DFT results

formula & symmetry & functional & lattice constant a [Å] & lattice constant c [Å] \\
\hline
PdKCsH$_2$ & I4mm & hybrid DFT (HSE06) & 4.322 & 13.60 \\